Computed values

Within DD-RSH-CAM, Gd at the Si position in 3C-SiC (remark: this method missed its lab check; 4f levels left out) is found to have a (0/+) donor level above the valence band of 0.55 eV, a (0/+) donor level below the conduction band of 1.90 eV, a (-/0) acceptor level above the valence band of 1.19 eV and a (-/0) acceptor level below the conduction band of 1.25 eV.